{"compound": "cubic Ta₃Ga₂N (001) surface", "space_group": "#213", "system": "5.2 Å film", "method": "DFT-r2SCAN", "work function [eV]": 3.81}
{"compound": "CN", "space_group": "Pnnm", "system": "(010) surface, 10.6 Å film", "method": "HSEsol", "remark": "doubtful", "work function [eV]": 4.31}
{"compound": "CoNi2Cu2", "space_group": "P-3m1", "system": "(0001) surface, 10.2 Å film", "method": "DFT-HSE06", "work function [eV]": 4.62}
{"compound": "tetragonal WMo₂Co₂ (100) surface", "space_group": "#107", "system": "10.8 Å film", "method": "r²SCAN+rVV10", "work function [eV]": 4.06}
{"compound": "tetragonal NbV₄Mn₅ (110) surface", "space_group": "#123", "system": "8.1 Å film", "method": "DFT-r2SCAN", "remark": "doubtful", "work function [eV]": 4.56}
{"compound": "hexagonal La₃AuGa₃Ge₂ (101̄0) surface", "space_group": "#189", "system": "18.9 Å film", "method": "DFT-PBEsol", "work function [eV]": 2.61}
{"compound": "rhombohedral PdCu (101̄0) surface", "space_group": "#166", "system": "9.3 Å film", "method": "DFT-HSE06", "work function [eV]": 4.78}
{"compound": "tetragonal NiCu₂Al (100) surface", "space_group": "#119", "system": "7.2 Å film", "method": "DFT-r2SCAN", "work function [eV]": 4.57}
{"compound": "tetragonal PdCd (110) surface", "space_group": "#123", "system": "6.4 Å film", "method": "DFT-PBEsol", "work function [eV]": 4.44}
{"compound": "monoclinic Zr₃Nb₂N₅ (100) surface", "space_group": "#12", "system": "9.2 Å film", "method": "DFT-HSE06", "work function [eV]": 4.41}
{"compound": "orthorhombic Cu₂SnTe₃ (010) surface", "space_group": "#44", "system": "6.4 Å film", "method": "MS-B86bl", "work function [eV]": 4.56}
{"compound": "Rh3Ni", "space_group": "I4/mmm", "system": "(100) surface, 7.4 Å film", "method": "DFT-HSE06", "remark": "doubtful", "work function [eV]": 4.91}
{"compound": "MgB₂", "system": "(101̄1) slab, about 11 Å thick, with Sc for the outermost Mg", "method": "DFT (LDA)", "work function [eV]": 3.97}
{"compound": "Hf2CrSi2", "space_group": "P4/mbm", "system": "(100) surface, 6.4 Å film", "method": "DFT-HSE06", "remark": "doubtful", "work function [eV]": 3.70}
{"compound": "hexagonal Cu₃In (0001) surface", "space_group": "#194", "system": "8.6 Å film", "method": "MS-PBEl", "work function [eV]": 4.51}
{"compound": "ScGa", "space_group": "Cmcm", "system": "(100) surface, 7.9 Å film", "method": "DFT-r2SCAN", "work function [eV]": 3.56}